First-principles data

Q: What does ωB97M-V//r²SCAN+rVV10 give for the etch step CF4(g) → CF3 (on 1 O and 1 Ti) + F (on 1 Ti), with the surface's Ti-O parted (CF4 breaking its C-F bond) on bare anatase TiO$_{2}$(001) surface (surface area of 1.28 nm² per cell) (remark: not checked against measurements; a higher saddle may lie on the way; the saddle covers only a later part of the step; the surface is metastable, as it has a lower form)?
A: The activation barrier (from the adsorbed state) is 1.88 eV, the transition-state energy (relative to the separated reactants) is 1.63 eV and the overall barrier (largest rise from any state to a later one) is 1.88 eV.